Calculated properties

interstitial O near the interface of amorphous HfO2 on amorphous In2O3, 2.9 Å into the amorphous In2O3 from interface 2, bonded to 1 Hf + 2 In at charge +1, bonded to 4 In at charge -2 | TASK (remark: one site in one model; a metastable level in HSE06; the glass itself may hold the carrier; the defect moves or rebonds away from this site; its depth differs with its charge; the same calculation in HSE06 missed its lab check) | transition level above valence band of amorphous In2O3 (0/-1) 1.94 eV